Q: What does transition-state theory on r²SCAN+rVV10 give for the reaction [C4H9S]* + SiH3(NSi2H6) → NSi2H6* + [C4H9S]SiH3 at a full inhibitor layer of butanethiol (bound by BuSH → C4H9S* + ½ H2; 6.1 per nm²), less one molecule per cell, on clean Cu(111) (supercell area 1.48 nm², p$_{gas}$ = 10 Pa) (remark: not checked against measurements; an unconfirmed saddle; other bonds change too; with estimated vibrations)?
A: The lg(A/s⁻¹) for the forward reaction of the adsorbed reactant, T = 250 °C is 10.0 and the common logarithm of the forward reaction rate coefficient (per second, from the adsorbed state) at 250 °C is -9.2.

Q: What does transition-state theory on r²SCAN+rVV10 give for the reaction MoCl5 → MoCl4* + Cl* at a full inhibitor layer of hexanethiol (bound by HexSH → C6H13S* + ½ H2; 5.9 per nm²) on clean Mo(110) (supercell area 1.54 nm², p$_{gas}$ = 10 Pa) (remark: not checked against measurements; each molecule is taken to wait as the bound ion; from a constrained structure, not a true saddle; the adsorbed precursor is ionized, so this holds only at about one per cell; the inhibitors move aside, over an unknown barrier; the top may be a constrained point on the way into the layer; with estimated vibrations)?
A: The lg(A/s⁻¹) for the forward reaction of the adsorbed reactant, T = 400 °C is 12.2 and the common logarithm of the forward reaction rate coefficient (per second, from the adsorbed state) at 400 °C is -4.4.

Task: estimate the transition-state theory on r²SCAN+rVV10 result for the reaction Hf(NMe2)4 → Hf(NMe2)3* + NMe2* (Hf(NMe2)4 = tetrakis(dimethylamido)hafnium) at a full inhibitor layer of butylphosphonic acid (bound by BuPO3H2 → PC4H10O3* + ½ H2; 4.8 per nm²), less one molecule per cell, on clean Pt(111) (supercell area 1.67 nm², p$_{gas}$ = 10 Pa) (remark: not checked against measurements; a surface atom is drawn up, over an unknown barrier; from a constrained structure, not a true saddle; the reference layer relaxed to a lower form; with estimated vibrations).
Answer: lg(A/s⁻¹) for the forward reaction of the adsorbed reactant, T = 250 °C 11.7 and common logarithm of the forward reaction rate coefficient (per second, from the adsorbed state) at 250 °C -28.5

Q: What does transition-state theory on r²SCAN+rVV10 give for the reaction Si2Cl6 → SiCl3* + SiCl3* at a full inhibitor layer of butanethiol (bound by BuSH → C4H9S* + ½ H2; 5.6 per nm²), less one molecule per cell, on clean TiN (100) facet (supercell area 1.78 nm², p$_{gas}$ = 10 Pa) (remark: not checked against measurements; from a constrained structure, not a true saddle; the reference layer relaxed to a lower form; with estimated vibrations)?
A: The lg(A/s⁻¹) for the forward reaction of the adsorbed reactant, T = 400 °C is 11.8 and the common logarithm of the forward reaction rate coefficient (per second, from the adsorbed state) at 400 °C is -14.2.

Q: What does transition-state theory on r²SCAN+rVV10 give for the reaction Hf(MeCp)2Me(OMe) → Hf(MeCp)2(OMe)* + Me* (Hf(MeCp)2Me(OMe) = methoxo(methyl)bis(methylcyclopentadienyl)hafnium) on amorphous HfO$_2$ surface with 6.7 F atoms per nm² (supercell area 1.19 nm², p$_{gas}$ = 10 Pa) (remark: this method missed its lab check on sticking probabilities; a lower path may exist; crowded by its periodic images; one patch of a glass that a learned potential made; the slab has a lower form)?
A: The lg(A/s⁻¹) for the forward reaction of the adsorbed reactant, T = 250 °C is 14.2 and the common logarithm of the forward reaction rate coefficient (per second, from the adsorbed state) at 250 °C is 4.5.

Q: What does transition-state theory on r²SCAN+rVV10 give for the reaction Ru(tmm)(CO)3 → Ru(tmm)(CO)2* + CO (Ru(tmm)(CO)3 = tricarbonyl(trimethylenemethane)ruthenium) at a full inhibitor layer of (dimethylamino)trimethylsilane (bound by SiMe3(NMe2) + H* → SiC3H9* + C2H7N; 2.8 per nm²), less one molecule per cell, on hydroxylated wurtzite ZnO(0001), with 5.6 bridging OH per nm² (1.44 nm² cell, gas at 10 Pa) (remark: not checked against measurements; from a constrained structure, not a true saddle; the polar slab has an unscreened field; with estimated vibrations)?
A: The lg(A/s⁻¹) for the forward reaction of the adsorbed reactant, T = 250 °C is 12.5 and the common logarithm of the forward reaction rate coefficient (per second, from the adsorbed state) at 250 °C is -3.8.

Task: estimate the transition-state theory on r²SCAN+rVV10 result for the reaction O-H* + WCl5 → O-WCl4* + HCl at a full inhibitor layer of bis(dimethylamino)dimethylsilane (bound by SiMe2(NMe2)2 + H* → SiC4H12N* + C2H7N; 1.8 per nm²) on amorphous Al$_2$O$_3$ with 7.2 OH/nm² (supercell area 1.11 nm², p$_{gas}$ = 10 Pa) (remark: not checked against measurements; from a constrained structure, not a true saddle; one patch of a glass that a learned potential made; the slab has a lower form; the top may be a constrained point on the way into the layer; with estimated vibrations).
Answer: lg(A/s⁻¹) for the forward reaction of the adsorbed reactant, T = 400 °C 14.2

Task: estimate the transition-state theory on r²SCAN+rVV10 result for the reaction O-[C3H9Si]* + Ir(MeCp)(chd) → O-Ir(chd)* + [C3H9Si]MeCp (Ir(MeCp)(chd) = (1,3-cyclohexadiene)(methylcyclopentadienyl)iridium) at a full inhibitor layer of (dimethylamino)trimethylsilane (bound by SiMe3(NMe2) + H* → SiC3H9* + C2H7N; 2.8 per nm²), less one molecule per cell, on amorphous SiO$_2$ with 4.1 OH/nm² (supercell area 1.45 nm², p$_{gas}$ = 10 Pa) (remark: not checked against measurements; from a constrained structure, not a true saddle; one patch of a glass that a learned potential made; the slab has a lower form; with estimated vibrations).
Answer: lg(A/s⁻¹) for the forward reaction of the adsorbed reactant, T = 250 °C 12.7 and common logarithm of the forward reaction rate coefficient (per second, from the adsorbed state) at 250 °C -19.8

Task: estimate the transition-state theory on r²SCAN+rVV10 result for the reaction N-H* + Ru(EtCp)2 → N-Ru(EtCp)* + EtCpH (Ru(EtCp)2 = bis(ethylcyclopentadienyl)ruthenium) at a full inhibitor layer of 1,2-ethanedithiol (bound by ethanedithiol + NH2* → C2H5S2* + NH3; 3.4 per nm²), less one molecule per cell, on a-Si$_3$N$_4$ with 4.3 NH$_2$/nm² and 4.3 NH/nm² (supercell area 1.16 nm², p$_{gas}$ = 10 Pa) (remark: not checked against measurements; a lower path may exist; an unconfirmed saddle; its edge-sharing tetrahedra may be unusually reactive; one patch of a glass that a learned potential made; the reference layer relaxed to a lower form; the slab has a lower form; with estimated vibrations).
Answer: lg(A/s⁻¹) for the forward reaction of the adsorbed reactant, T = 250 °C 12.9 and common logarithm of the forward reaction rate coefficient (per second, from the adsorbed state) at 250 °C -14.0

Q: What does transition-state theory on r²SCAN+rVV10 give for the reaction Si-H* + Hf(NEtMe)4 → Si-NEtMe* + HfH(NEtMe)3 (Hf(NEtMe)4 = tetrakis(ethylmethylamido)hafnium) on Si(110) slab with one H adsorbed on each Si atom of the top layer (supercell area 1.25 nm², p$_{gas}$ = 10 Pa) (remark: this method missed its lab check on sticking probabilities; crowded by its periodic images; from a constrained structure, not a true saddle; with estimated vibrations)?
A: The lg(A/s⁻¹) for the forward reaction of the adsorbed reactant, T = 250 °C is 12.3 and the common logarithm of the forward reaction rate coefficient (per second, from the adsorbed state) at 250 °C is -1.4.

Task: estimate the transition-state theory on r²SCAN+rVV10 result for the reaction Ru(acac)2(CO)2 → Ru(acac)(CO)2* + acac* (Ru(acac)2(CO)2 = bis(acetylacetonato)dicarbonylruthenium) at a full inhibitor layer of butanethiol (bound by BuSH → C4H9S* + ½ H2; 5.7 per nm²) on clean Ru(0001) (supercell area 1.57 nm², p$_{gas}$ = 10 Pa) (remark: not checked against measurements; a structure isn't fully relaxed; a surface atom is drawn up, over an unknown barrier; from a constrained structure, not a true saddle; with estimated vibrations).
Answer: lg(A/s⁻¹) for the forward reaction of the adsorbed reactant, T = 250 °C 11.4 and common logarithm of the forward reaction rate coefficient (per second, from the adsorbed state) at 250 °C -61.8

Task: estimate the transition-state theory on r²SCAN+rVV10 result for the reaction Ge-H* + Hf(NMe2)4 → Ge-NMe2* + HfH(NMe2)3 (Hf(NMe2)4 = tetrakis(dimethylamido)hafnium) on dimerized Ge(100)-(2×1) surface saturated with one H atom per dimer atom (supercell area 1.28 nm², p$_{gas}$ = 10 Pa) (remark: this method missed its lab check on sticking probabilities; a lower path may exist; with estimated vibrations).
Answer: lg(A/s⁻¹) for the forward reaction of the adsorbed reactant, T = 250 °C 12.6 and common logarithm of the forward reaction rate coefficient (per second, from the adsorbed state) at 250 °C 2.5

Task: estimate the transition-state theory on r²SCAN+rVV10 result for the reaction Mo(cht)(CO)3 → Mo(cht)(CO)2* + CO* (Mo(cht)(CO)3 = tricarbonyl(cycloheptatriene)molybdenum) at a full inhibitor layer of ethanol (bound by EtOH → C2H5O* + ½ H2; 6.7 per nm²), less one molecule per cell, on clean W(110) (supercell area 1.48 nm², p$_{gas}$ = 10 Pa) (remark: not checked against measurements; a higher saddle may lie on the way; a spectator ligand has slipped on or left its metal; from a constrained structure, not a true saddle; the reference layer relaxed to a lower form; with estimated vibrations).
Answer: lg(A/s⁻¹) for the forward reaction of the adsorbed reactant, T = 250 °C 9.7 and common logarithm of the forward reaction rate coefficient (per second, from the adsorbed state) at 250 °C -8.7

Task: estimate the transition-state theory on r²SCAN+rVV10 result for the reaction Mo(NtBu)2(NMe2)* + H2 → MoH(NtBu)(NHtBu)(NMe2)* on amorphous MoO3 with 4.1 OH per nm² (a model of molybdenum's native oxide), carrying the product of O-H* + Mo(NtBu)2(NMe2)2 → O-Mo(NtBu)2(NMe2)* + HNMe2 (supercell area 1.46 nm², p$_{gas}$ = 10 Pa) (remark: not checked against measurements; from a constrained structure, not a true saddle; one patch of a glass that a learned potential made; with estimated vibrations).
Answer: lg(A/s⁻¹) for the forward reaction of the adsorbed reactant, T = 250 °C 12.0 and common logarithm of the forward reaction rate coefficient (per second, from the adsorbed state) at 250 °C 0.5

Q: What does transition-state theory on r²SCAN+rVV10 give for the reaction Ge-H* + MoO2Cl2 → Ge-(MoO2Cl2·H)* on Si0.5Ge0.5(100)-(2×1), with one H on each dimer atom (1.22 nm² cell, gas at 10 Pa) (remark: this method missed its lab check on sticking probabilities; one random arrangement of the alloy; with estimated vibrations)?
A: The lg(A/s⁻¹) for the forward reaction of the adsorbed reactant, T = 250 °C is 12.2 and the common logarithm of the forward reaction rate coefficient (per second, from the adsorbed state) at 250 °C is 2.9.

Q: What does transition-state theory on r²SCAN+rVV10 give for the reaction O-H* + Ru(cymene)(chd) → O-Ru(chd)(cymene·H)* (Ru(cymene)(chd) = (1,3-cyclohexadiene)(p-cymene)ruthenium) on amorphous Ta$_2$O$_5$ with 4.7 OH/nm² (supercell area 1.27 nm², p$_{gas}$ = 10 Pa) (remark: this method missed its lab check on sticking probabilities; a lower path may exist; one patch of a glass that a learned potential made; the slab has a lower form; with estimated vibrations)?
A: The lg(A/s⁻¹) for the forward reaction of the adsorbed reactant, T = 250 °C is 12.0 and the common logarithm of the forward reaction rate coefficient (per second, from the adsorbed state) at 250 °C is -2.7.